DFT results

r2SCAN with semicore states run on low-density amorphous InGaZnO4 (5.24 g/cm³), O atom (bonded to 2 In, 1 Ga and 1 Zn at 1.83 to 2.35 Å), pristine structure from quench run 3 (remark: such values missed their lab check; a learned potential made the glass) finished: ¹⁷O QCC (C_Q) = -2.24 MHz
LAK on r2SCAN geometries run on In-Ga-Zn oxide (amorphous, 2:2:1 metal atomic ratio), O atom (bonded to 3 In and 1 Ga; 3.91 Å from the defect) at interstitial H (charge +1; as a hydroxyl; nearest metals In at 2.3 Å, Ga at 2.6 Å, In at 2.6 Å, In at 2.7 Å and Ga at 2.9 Å) (remark: such values missed their lab check; a learned potential made the glass) finished: ¹⁷O QCC (C_Q) = -1.39 MHz
LAK on r2SCAN geometries run on In-Ga-Zn oxide (amorphous, 1:4:1 metal atomic ratio), O atom (bonded to 1 In and 2 Ga; 2.65 Å from the defect) at an O vacancy holding two H (charge +2; as one H on metal and a hydroxyl; the missing O was bonded to 3 Ga; nearest metals Ga at 1.8 Å, Ga at 2.4 Å, Ga at 2.8 Å, Ga at 2.9 Å and Ga at 3.1 Å) (remark: such values missed their lab check; a learned potential made the glass) finished: ¹⁷O QCC (C_Q) = 4.97 MHz
LAK on r2SCAN geometries run on amorphous ternary oxide containing indium and zinc in a mole ratio of 1 to 3, O atom (bonded to 2 In and 2 Zn; 3.21 Å from the defect) at an O vacancy holding one H (charge +1; as H on metal; the missing O was bonded to 4 Zn; nearest metals Zn at 1.7 Å, Zn at 2.0 Å, Zn at 2.4 Å, Zn at 2.6 Å and Zn at 3.4 Å) (remark: such values missed their lab check; a learned potential made the glass; includes a lasting rearrangement of the glass) finished: ¹⁷O QCC (C_Q) = 1.80 MHz